Simulation summary

Compound  Space group  System  Functional  Energy in LDA above the lower structure in its try's report [meV per atom]
β-B2O3  Cmc21  compare: structure  LDA against the same structure  -63
cubic Si3N4  -  compare: structure  LDA against the same structure relaxed again  69
BaMg2P2  #139  compare: structure  LDA against the same structure  30